Simulation summary

* 3C-SiC in #216, Si monovacancy, 3C polytype, charge +1, spin 1/2, about C2v symmetry: DD-PBE0 on HSE06 geometries (remark: a lower, rearranged state exists; the state is in doubt; may be spin-contaminated) net spin on all the C atoms 0.95 electrons, net spin on all the Si atoms 0.05 electrons